{"formula": "a-InGaZnO (In:Ga:Zn = 4:1:1)", "case": "In atom (bonded to 6 O; to 7 O without the defect; 3.23 Å from the defect) at interstitial H (charge -1; as a hydroxyl; nearest metals In at 2.3 Å, Zn at 2.4 Å, In at 2.5 Å, Zn at 2.5 Å and In at 2.7 Å)", "xc": "r2SCAN meta-GGA", "remark": "such values missed their lab check, which had only other elements; a learned potential made the glass; it may ionize in a larger cell; metals trap two of the electrons, and in HSE06 such forms are almost never as stable as charge +1", "quadrupole coupling C_Q of ¹¹⁵In [MHz]": 158, "field-gradient asymmetry η": 0.83}
{"formula": "a-InGaZnO (In:Ga:Zn = 1:2:1)", "case": "In atom (bonded to 5 O at 2.06 to 2.37 Å), defect-free quenched configuration #2", "xc": "r2SCAN meta-GGA", "remark": "such values missed their lab check, which had only other elements; a learned potential made the glass", "quadrupole coupling C_Q of ¹¹⁵In [MHz]": -246, "field-gradient asymmetry η": 0.26}
{"formula": "non-crystalline In-Zn oxide of metal composition In:Zn = 5:1", "case": "In atom (bonded to 5 O at 2.11 to 2.17 Å), defect-free quenched configuration #2", "xc": "r2SCAN meta-GGA", "remark": "such values missed their lab check, which had only other elements; a learned potential made the glass", "quadrupole coupling C_Q of ¹¹⁵In [MHz]": -166, "field-gradient asymmetry η": 0.82}
{"formula": "amorphous InGaZnO4", "case": "In atom (neighbours O at 2.12, 2.19, 2.20, 2.21 and 2.26 Å; H at 2.06 Å; nearest metal In at 3.22 Å; 2.06 Å from the defect) at interstitial H (charge -1; as H on metal; nearest metals In at 2.1 Å, In at 2.1 Å, Zn at 2.7 Å, Ga at 2.7 Å and In at 2.7 Å)", "xc": "r2SCAN meta-GGA", "remark": "such values missed their lab check, which had only other elements; a learned potential made the glass; usually not the lowest form at this charge; the sign means little, as η is near 1", "quadrupole coupling C_Q of ¹¹⁵In [MHz]": 136, "field-gradient asymmetry η": 0.98}
{"formula": "a-InGaZnO (In:Ga:Zn = 4:2:3)", "case": "In atom (bonded to 5 O; to 6 O without the defect; 2.49 Å from the defect) at an O vacancy holding one H (charge -1; as H on metal; the missing O was bonded to 1 In, 1 Ga and 2 Zn; nearest metals Ga at 1.7 Å, Zn at 2.1 Å, In at 2.5 Å, Zn at 2.9 Å and Zn at 3.5 Å)", "xc": "r2SCAN meta-GGA", "remark": "such values missed their lab check, which had only other elements; a learned potential made the glass; it may ionize in a larger cell; metals trap two of the electrons, and in HSE06 such forms are almost never as stable as charge +1", "quadrupole coupling C_Q of ¹¹⁵In [MHz]": 257, "field-gradient asymmetry η": 0.76}
{"formula": "amorphous In-Ga-Zn oxide (In:Ga:Zn = 5:1:3)", "case": "In atom (bonded to 5 O; to 6 O without the defect; 2.49 Å from the defect) at an O vacancy (charge 0; the missing O was bonded to 2 In, 1 Ga and 1 Zn; nearest metals Ga at 1.7 Å, Zn at 1.7 Å, In at 2.5 Å, In at 3.0 Å and Ga at 3.5 Å)", "xc": "HSE06 on r²SCAN geometries", "remark": "such values missed their lab check, which had only other elements; a learned potential made the glass", "quadrupole coupling C_Q of ¹¹⁵In [MHz]": -161}
{"formula": "amorphous In-Ga oxide (In:Ga = 1:1)", "case": "In atom (bonded to 5 O; 2.92 Å from the defect) at interstitial H (charge -1; as H on metal; nearest metals In at 1.9 Å, In at 2.0 Å, Ga at 2.6 Å, In at 2.9 Å and Ga at 3.4 Å)", "xc": "HSE06 on r²SCAN geometries", "remark": "such values missed their lab check, which had only other elements; a learned potential made the glass; usually not the lowest form at this charge; includes a lasting rearrangement of the glass", "quadrupole coupling C_Q of ¹¹⁵In [MHz]": 357}
{"formula": "amorphous In-Zn oxide (In:Zn = 1:3)", "case": "In atom (bonded to 6 O at 2.08 to 2.43 Å), defect-free, quenched sample 3", "xc": "HSE06 on r²SCAN geometries", "remark": "such values missed their lab check, which had only other elements; a learned potential made the glass", "quadrupole coupling C_Q of ¹¹⁵In [MHz]": 297}
{"formula": "amorphous In-Ga-Zn oxide (In:Ga:Zn = 2:2:1)", "case": "In atom (bonded to 5 O at 2.07 to 2.33 Å), defect-free, quenched sample 6", "xc": "r²SCAN with semicore states", "remark": "such values missed their lab check, which had only other elements; a learned potential made the glass", "quadrupole coupling C_Q of ¹¹⁵In [MHz]": -75}
{"formula": "a-InGaZnO (In:Ga:Zn = 2:1:3)", "case": "In atom (bonded to 6 O; 3.82 Å from the defect) at an O vacancy holding two H (charge +2; as one H on metal and a hydroxyl; the missing O was bonded to 1 In and 2 Zn; nearest metals Zn at 1.9 Å, In at 2.2 Å, Zn at 2.4 Å, In at 3.1 Å and Zn at 3.6 Å)", "xc": "r2SCAN meta-GGA", "remark": "such values missed their lab check, which had only other elements; a learned potential made the glass", "quadrupole coupling C_Q of ¹¹⁵In [MHz]": -75, "field-gradient asymmetry η": 0.50}
{"formula": "amorphous In2O3", "case": "In atom (bonded to 5 O at 2.03 to 2.45 Å), defect-free, quenched sample 2", "xc": "r2SCAN meta-GGA", "remark": "such values missed their lab check, which had only other elements; a learned potential made the glass", "quadrupole coupling C_Q of ¹¹⁵In [MHz]": -193, "field-gradient asymmetry η": 0.49}
{"formula": "amorphous In-Zn oxide (In:Zn = 1:2)", "case": "In atom (bonded to 6 O; 3.70 Å from the defect) at interstitial H (charge -1; as H on metal; nearest metals Zn at 1.6 Å, In at 2.0 Å, Zn at 2.3 Å, Zn at 2.8 Å and In at 3.3 Å)", "xc": "r2SCAN meta-GGA", "remark": "such values missed their lab check, which had only other elements; a learned potential made the glass; usually not the lowest form at this charge", "quadrupole coupling C_Q of ¹¹⁵In [MHz]": -221, "field-gradient asymmetry η": 0.60}
{"formula": "amorphous In-Ga-Zn oxide (In:Ga:Zn = 3:1:2)", "case": "In atom (bonded to 6 O at 2.14 to 2.42 Å), defect-free, quenched sample 4", "xc": "r²SCAN with semicore states", "remark": "such values missed their lab check, which had only other elements; a learned potential made the glass", "quadrupole coupling C_Q of ¹¹⁵In [MHz]": 137}
{"formula": "non-crystalline In-Zn oxide of metal composition In:Zn = 2:1", "case": "In atom (bonded to 6 O; 2.19 Å from the defect) at an O vacancy (charge +2; the missing O was bonded to 3 In; nearest metals In at 2.2 Å, In at 2.4 Å, In at 2.6 Å, In at 3.2 Å and Zn at 3.3 Å)", "xc": "r2SCAN meta-GGA", "remark": "such values missed their lab check, which had only other elements; a learned potential made the glass", "quadrupole coupling C_Q of ¹¹⁵In [MHz]": -152, "field-gradient asymmetry η": 0.66}
{"formula": "amorphous In-Ga-Zn oxide (In:Ga:Zn = 5:1:6)", "case": "In atom (bonded to 5 O at 2.04 to 2.41 Å), defect-free, quenched sample 3", "xc": "LAK on r²SCAN geometries", "remark": "such values missed their lab check, which had only other elements; a learned potential made the glass", "quadrupole coupling C_Q of ¹¹⁵In [MHz]": -343}
{"formula": "a-InGaZnO (In:Ga:Zn = 10:1:1)", "case": "In atom (bonded to 4 O; 3.87 Å from the defect) at interstitial H (charge -1; as H on metal; nearest metals In at 1.9 Å, In at 2.2 Å, In at 2.6 Å, In at 3.2 Å and In at 3.3 Å)", "xc": "HSE06 on r²SCAN geometries", "remark": "such values missed their lab check, which had only other elements; a learned potential made the glass; usually not the lowest form at this charge", "quadrupole coupling C_Q of ¹¹⁵In [MHz]": 126}